{"formula": "VFe4AlSi2", "sg": "R3m, No. 160", "case": "uniaxial strain ∥ [0001]: -1.6%", "xc": "r²SCAN", "volume [Å³/atom]": 10.6}
{"formula": "WTi3O8", "sg": "Immm, No. 71", "case": "biaxially strained by +1.2% in the (001) plane", "xc": "r²SCAN", "volume [Å³/atom]": 10.9}